First-principles data

When a full inhibitor layer of acetic acid (bound by AcOH + H* → C2H3O2* + H2) on H-capped silicon (100)-(2×1) surface, one H on each atom of the dimers (lateral cell area 1.18 nm², 6.8 molecules per square nanometre) is calculated with r2SCAN+rVV10 (remark: this layer may not form), the mean length of the O-Si bonds to the surface is 1.70 Å, the mean Bader charge of a molecule's largest adsorbed fragment is -0.86 e and the change in the cell's dipole moment from the uninhibited surface (positive if its positive end points outward) is 0.91 e Å.

When a full inhibitor layer of benzoic acid (bound by PhCOOH + OH* → C7H5O2* + H2O) on methylated amorphous SiO2 with 2.8 × 10¹⁴ Si-CH3/cm² and 1.4 × 10¹⁴ OH/cm² (SiOCH model) (lateral cell area 1.45 nm², 0.7 molecules per square nanometre) is calculated with r2SCAN+rVV10 (remark: another form might fill its gaps; one patch of a glass that a learned potential made; the slab may have a lower form; this layer may not form), the mean length of the O-Si bonds to the surface is 1.66 Å, the mean Bader charge of a molecule's largest adsorbed fragment is -0.84 e and the change in the cell's dipole moment from the uninhibited surface (positive if its positive end points outward) is 0.35 e Å.